DFT results

[DFT-PBE] potassium yttrium fluoride KYF4 [R-3m, rhombohedral], (11-20) facet, d_slab = 8.1 Å: average nearest-neighbour interatomic distance = 2.263 Å, distance between the top and bottom atomic planes of the slab = 6.453 Å, separation of the closest pair of atoms = 2.127 Å
[DFT-PBE] tantalum nitride TaN [P63/mmc, hexagonal], (10-10) facet, d_slab = 5.1 Å: average nearest-neighbour interatomic distance = 2.142 Å, distance between the top and bottom atomic planes of the slab = 3.809 Å, separation of the closest pair of atoms = 2.126 Å
[DFT-PBEsol] RuNiSi4 [P4/mmm], (101) surface, 6.4 Å film: average nearest-neighbour interatomic distance = 2.312 Å, distance between the top and bottom atomic planes of the slab = 4.488 Å, separation of the closest pair of atoms = 2.256 Å
[DFT-PBEsol] Pd2Au3, (100) film, about 8 Å thick ({211} on the underlying cubic axes), with Pt for the outermost Pd: average nearest-neighbour interatomic distance = 2.734 Å, separation of the outermost nuclei along the surface normal = 6.917 Å, distance from a substituent to the closest unsubstituted atom of the slab = 2.707 Å
[DFT-PBE] Pd2GeSi [Pmn21], (100) surface, 3.4 Å film: average nearest-neighbour interatomic distance = 2.321 Å, distance between the top and bottom atomic planes of the slab = 2.875 Å, separation of the closest pair of atoms = 2.308 Å
[PBE+D3(BJ)] hexagonal GaS, free-standing 2D crystal, number of layers: 2: average nearest-neighbour interatomic distance = 2.342 Å, separation of the outermost nuclei along the surface normal = 12.37 Å, average interlayer distance d = 7.727 Å
[DFT-PBEsol] MgZr3 [Pm-3m], (111) surface, 7.7 Å film: average nearest-neighbour interatomic distance = 3.033 Å, distance between the top and bottom atomic planes of the slab = 5.304 Å, separation of the closest pair of atoms = 3.002 Å
[DFT-PBE] intermetallic TaRuNiAl(110) surface [P4mm, tetragonal], d_slab = 4.3 Å: average nearest-neighbour interatomic distance = 2.503 Å, distance between the top and bottom atomic planes of the slab = 2.392 Å, separation of the closest pair of atoms = 2.486 Å
[DFT (r2SCAN)] intermetallic TiCoBi(110) surface [F-43m, cubic], d_slab = 8.4 Å: average nearest-neighbour interatomic distance = 2.411 Å, distance between the top and bottom atomic planes of the slab = 7.024 Å, separation of the closest pair of atoms = 2.215 Å
[DFT-PBEsol] GaAs, (110) film, about 10 Å thick, with P for the outermost As: average nearest-neighbour interatomic distance = 2.399 Å, separation of the outermost nuclei along the surface normal = 8.156 Å, distance from a substituent to the closest unsubstituted atom of the slab = 2.364 Å
[DFT-PBE] PtSeTe(11-20) surface [P3m1, trigonal], d_slab = 5.9 Å: average nearest-neighbour interatomic distance = 2.539 Å, distance between the top and bottom atomic planes of the slab = 3.688 Å, separation of the closest pair of atoms = 2.450 Å
[rev-vdW-DF2] BiSbSeTe2 [R3m, rhombohedral], free-standing 2D crystal, number of layers: 2: average nearest-neighbour interatomic distance = 3.032 Å, separation of the outermost nuclei along the surface normal = 17.24 Å, average interlayer distance d = 10.06 Å
[DFT-PBEsol] monoclinic CoGe(100) surface, d_slab = 11.4 Å: average nearest-neighbour interatomic distance = 2.347 Å, distance between the top and bottom atomic planes of the slab = 10.07 Å, separation of the closest pair of atoms = 2.283 Å
[DFT-PBEsol] intermetallic RhAuPb4(100) surface [I422, tetragonal], d_slab = 13.9 Å: average nearest-neighbour interatomic distance = 2.838 Å, distance between the top and bottom atomic planes of the slab = 12.67 Å, separation of the closest pair of atoms = 2.708 Å
[DFT-PBEsol] alpha-GeTe(11-20) surface [R3m, rhombohedral], d_slab = 12.5 Å: average nearest-neighbour interatomic distance = 2.789 Å, distance between the top and bottom atomic planes of the slab = 10.62 Å, separation of the closest pair of atoms = 2.779 Å
[DFT-PBEsol] body-centered cubic Mo(001) surface, d_slab = 6.3 Å: average nearest-neighbour interatomic distance = 2.587 Å, distance between the top and bottom atomic planes of the slab = 4.373 Å, separation of the closest pair of atoms = 2.587 Å
[DFT-PBE] low-temperature Ir2LaSi2(100) surface, d_slab = 8.3 Å: average nearest-neighbour interatomic distance = 2.512 Å, distance between the top and bottom atomic planes of the slab = 6.843 Å, separation of the closest pair of atoms = 2.315 Å
[DFT-PBE] lead magnesium oxide PbMgO2 [P4/nmm, tetragonal], (100) facet, d_slab = 9.6 Å: average nearest-neighbour interatomic distance = 2.103 Å, distance between the top and bottom atomic planes of the slab = 9.099 Å, separation of the closest pair of atoms = 1.893 Å
[DFT-PBEsol] intermetallic CoAgCu2Al6(11-20) surface [P3m1, trigonal], d_slab = 8.3 Å: average nearest-neighbour interatomic distance = 2.424 Å, distance between the top and bottom atomic planes of the slab = 6.577 Å, separation of the closest pair of atoms = 2.328 Å
[DFT-PBE] Zn4S2SeTe(010) surface [Cm, monoclinic], d_slab = 4.0 Å: average nearest-neighbour interatomic distance = 2.333 Å, distance between the top and bottom atomic planes of the slab = 3.208 Å, separation of the closest pair of atoms = 2.270 Å
[DFT-PBE] ZnGePAs [R3m], (11-20) surface, 4.0 Å film: average nearest-neighbour interatomic distance = 2.337 Å, distance between the top and bottom atomic planes of the slab = 2.914 Å, separation of the closest pair of atoms = 2.269 Å
[DFT-PBEsol] Pb5S3SeTe(11-20) surface [R3m, rhombohedral], d_slab = 6.4 Å: average nearest-neighbour interatomic distance = 2.715 Å, distance between the top and bottom atomic planes of the slab = 4.619 Å, separation of the closest pair of atoms = 2.519 Å
[DFT-PBEsol] Cr2VSeSTe4, free-standing 2D crystal (remark: not the ground state): average nearest-neighbour interatomic distance = 2.472 Å, separation of the outermost nuclei along the surface normal = 3.702 Å, lattice parameter along the a axis = 3.385 Å, cell length b = 18.05 Å, average bond length from Se to its 3 closest atoms = 2.443 Å, average bond length from S to its 3 closest atoms = 2.286 Å
[DFT-PBE] hcp Os(10-11) surface, d_slab = 12.5 Å: average nearest-neighbour interatomic distance = 2.637 Å, distance between the top and bottom atomic planes of the slab = 10.59 Å, separation of the closest pair of atoms = 2.566 Å